Calculated properties

We ran rev-vdW-DF2 on OH adsorbed on the clean TaC(100) surface (intact molecule, surface coverage 0.78 nm^-2) and found that its shortest O_ads–Ta_surf bond distance is 1.94 angstrom.

When Si(OEt)4 adsorbed on bare θ-TaN(0001), ending in Ta (coverage 1.12 per nm², intact) is calculated with rev-vdW-DF2 (remark: the surface is metastable, as it has a lower form; at best metastable, as a reacted form is lower in r2SCAN+rVV10), the shortest O_ads–Ta_surf bond distance is 2.12 angstrom.